ZnNi5 [P6/mmm] by LDA → magnetic moment per atom 0.0 Bohr magnetons per atom
FeTaNbO6 [Cm, #8], parallel spins by HSE06 → magnetic moment per atom 0.4 Bohr magnetons per atom
AuNiF6 [P3, #143] by r²SCAN+rVV10 → magnetic moment per atom 0.2 Bohr magnetons per atom
Mn2Hf2CSi2 [I4/mmm, #139] by LDA → magnetic moment per atom 0.2 Bohr magnetons per atom
C4H24Cl2N8NiO8Te4 [P-1, #2] by r²SCAN+rVV10 → magnetic moment per atom 0.0 Bohr magnetons per atom
SrCaFe2O4 [I4/mmm, #139] by HSE06 → magnetic moment per atom 1.0 Bohr magnetons per atom
Co7Pt [Fm-3m, #225], +3% equibiaxial strain in (001) by rMGGAC (remark: doubtful: the cells may be in different spin or electronic states, so their differences needn't come from the stated change) → magnetic moment per atom 1.7 Bohr magnetons per atom
beta-Mn2V2O7 [C2/m, #12], -2.4% equibiaxial strain in (001) by r²SCAN+SOC → magnetic moment per atom 0.9 Bohr magnetons per atom
NiCo3 [P4/mmm, #123] by LDA → magnetic moment per atom 1.4 Bohr magnetons per atom
Eu2BiSb2 [Immm, #71], -1% uniaxial deformation along [010] by BEEF-vdW → magnetic moment per atom 2.7 Bohr magnetons per atom
CrPtGa [P3m1, #156] by LDA → magnetic moment per atom 1.2 Bohr magnetons per atom
Cu2FeAlO4 [P-3m1, #164] by LDA → magnetic moment per atom 0.1 Bohr magnetons per atom